r2SCAN run on MnN2 in No. 227 finished: mean atomic volume = 19.5 Å3/atom
r2SCAN+rVV10 run on ScInSe3 in P3m1 finished: mean atomic volume = 26.7 Å3/atom
r2SCAN+rVV10 run on Bi3MnRh in No. 65 finished: mean atomic volume = 25.0 Å3/atom
r2SCAN+U run on Cr2NbO6 in No. 193 finished: mean atomic volume = 10.1 Å3/atom